Crystal & Space group & System & Theory & Remark & Result & expt. \\
\hline
interface of In0.8125Ga0.1875As with AlSb on a (001) InAs substrate & - & - & HSE06 with spin–orbit coupling & - & electron barrier from the first layer into the second 1.32 eV; hole barrier from the first layer into the second -0.167 eV; computed first layer's gap 0.262 eV; computed second layer's gap 1.42 eV & - \\
I4/mmm In(101) deposited on Pbcm PbO(100) & - & - & r2SCAN+rVV10 with HSE06 band edges & this method failed a lab check: a barrier's change between two metals on one substrate & electron barrier 0.881 eV; hole barrier 2.02 eV & In on PbO: Schottky barrier for electrons 0.93 eV (300 K, n-type, highest reported value) \\
Im-3m Cr(100) on F-43m ZnTe(100), fit 2 & - & - & r2SCAN+rVV10 & this method failed a lab check: work of separation & work of separation 1.38 J/m² & - \\
interface of InAs with Al0.4375Ga0.5625As0.25Sb0.75 on a (001) Al0.4375Ga0.5625As0.25Sb0.75 substrate & - & - & HSE06 with spin–orbit coupling & - & electron barrier from the first layer into the second 1.17 eV; hole barrier from the first layer into the second -0.297 eV; computed first layer's gap 0.311 eV; computed second layer's gap 1.19 eV & - \\
monolayer Sb2Te3 on In(001) & - & - & r2SCAN+rVV10 with HSE06 band edges & this method failed a lab check: a barrier's change between two contacts, against spectra & electron barrier -0.228 eV; hole barrier 0.962 eV & - \\
Fm-3m LiBr(110) covered by Pnma YF3(010) & - & - & r2SCAN+rVV10 with HSE06 band edges & - & valence offset (film less substrate) -3.48 eV; conduction offset (film less substrate) 0.698 eV & - \\
I-42d CdSnAs2(100) on I-42d AgAlSe2(101) & - & - & r2SCAN+rVV10 & - & work of separation 0.547 J/m²; shortest distance across 2.41 Å; interface dipole -0.826 eV & - \\
stack with a mixed oxide of aluminum (50%) and praseodymium (50%) between amorphous SiO2 and amorphous HfO2 & - & - & r2SCAN meta-GGA & a learned potential made the glass & threshold shift -0.302 V; added thickness 2.37 Å; energy per cation from its crystalline oxide -0.098 eV & - \\
YCuGa3 & I4mm, No. 107 & - & r2SCAN meta-GGA & - & shear modulus 44 GPa; Young's modulus 115 GPa & - \\
V2MnFe & Fm-3m & no spin & r2SCAN meta-GGA & - & shear modulus 114 GPa; Young's modulus 299 GPa & - \\
Ir contact to Si(111) & - & - & r2SCAN with HSE06 band edges & - & electron barrier 0.651 eV; hole barrier 0.468 eV & Ir on Si: Schottky barrier for electrons 0.77 eV (300 K, n-type; average where reported values spread), Schottky barrier for holes 0.25 eV ((001) face, laterally homogeneous, image-force corrected, I/V) \\
Pm-3m Sc3InN(111) deposited on P6_3mc AlN(0001)A & - & - & r2SCAN+rVV10 & - & shortest distance across 2.02 Å; interface dipole -1.17 eV & - \\
In0.5Al0.125Ga0.375As/Al0.0625Ga0.9375As0.75Sb0.25 on In0.375Al0.625As(001) & - & - & HSE06 with spin–orbit coupling & - & electron barrier from the first layer into the second 0.231 eV; hole barrier from the first layer into the second -0.274 eV; computed first layer's gap 0.874 eV; computed second layer's gap 0.830 eV & - \\
a-HfSiO4 with a Ru overlayer & - & - & r2SCAN with HSE06 band edges & a learned potential made the glass; doubtful & hole barrier 4.15 eV & - \\
Pnma Cr3C2(001) deposited on Pm-3m BaSnO3(110) & - & - & r2SCAN+rVV10 & this method failed a lab check: work of separation & work of separation 2.93 J/m² & - \\
F-43m BeSe(110) covered by P3_121 BeF2(10-10) & - & - & r2SCAN+rVV10 with HSE06 band edges & - & valence offset (film less substrate) -5.91 eV; conduction offset (film less substrate) 1.82 eV & - \\
Na3CuTa2Sb2O12 & P4_2/n, No. 86 & (112) face & r2SCAN meta-GGA & perhaps lowered by a distortion & surface energy 1.25 J/m² & - \\
Pnnm Ti2Se(110) deposited on Fm-3m LiBr(110) & - & - & r2SCAN+rVV10 & this method failed a lab check: work of separation & work of separation 0.775 J/m² & - \\
Pm-3m KZnF3(100) deposited on Pmna PdP2O6(210) & - & - & r2SCAN+rVV10 & - & work of separation 0.789 J/m²; shortest distance across 1.89 Å; interface dipole -1.84 eV & - \\
Pnma Ni2Si(001) deposited on P4_12_12 TeO2(100) & - & - & r2SCAN+rVV10 & this method failed a lab check: work of separation & work of separation 2.01 J/m² & - \\
interface of Si0.8125Ge0.1875 with Si0.9375Sn0.0625 on a (001) Si substrate & - & - & HSE06 with spin–orbit coupling & - & electron barrier from the first layer into the second -0.0757 eV; hole barrier from the first layer into the second -0.0591 eV; computed first layer's gap 0.980 eV; computed second layer's gap 0.846 eV & - \\
I4/mmm WSi2(001) on I4/mmm MoSi2(001) & - & - & r2SCAN+rVV10 & - & work of separation 5.73 J/m²; shortest distance across 2.61 Å; contact potential 0.00734 eV & - \\
P-3m1 MgCl2(0001) on P63/mmc GaS(0001), fit 2 & - & - & r2SCAN+rVV10 with HSE06 band edges & - & valence offset (film less substrate) -2.88 eV; conduction offset (film less substrate) 1.84 eV & - \\
Fd-3m ZnGa2O4(110) deposited on F-43m GaAs(110) & - & - & r2SCAN+rVV10 & - & work of separation 1.19 J/m²; shortest distance across 1.94 Å; interface dipole 0.139 eV & - \\
Fm-3m Cu(111) deposited on P4_2/m La2Pd2O5(100) & - & - & r2SCAN+rVV10 & this method failed a lab check: work of separation & work of separation 1.09 J/m² & - \\
1L-PdSe2/1L-MoSSe & - & - & r2SCAN+rVV10 & - & binding energy 16.1 meV/Å²; spacing 3.37 Å; interface dipole 0.0322 eV & - \\
P6_3/mmc CuScO2(11-20) covered by Fm-3m NaCl(100) & - & - & r2SCAN+rVV10 with HSE06 band edges & - & valence offset (film less substrate) -2.52 eV; conduction offset (film less substrate) 0.510 eV & - \\
P-3m1 MgBr2(0001) deposited on R-3m Ca2AsI(0001) & - & - & r2SCAN+rVV10 & - & work of separation 0.104 J/m²; shortest distance across 3.69 Å; interface dipole 0.0437 eV & - \\
Hf3Ta2C4 & P-3m1 & partner: Cu(111) & r2SCAN+rVV10 & - & work of adhesion to Cu(111) by r2SCAN+rVV10 2.71 J/m² & - \\
P6_3/mmc Ti2AlN(0001) deposited on R-3m Ba2NF(0001) & - & - & r2SCAN+rVV10 & - & shortest distance across 2.16 Å; interface dipole 2.83 eV & - \\
I4/mcm Ni2B(101) deposited on Fm-3m CaO(100) & - & - & r2SCAN+rVV10 & this method failed a lab check: work of separation & work of separation 1.52 J/m² & - \\
Fm-3m PbF2(110) on P21/m HfS3(001) & - & - & r2SCAN+rVV10 & - & work of separation 0.245 J/m²; shortest distance across 3.35 Å; interface dipole 0.0352 eV & - \\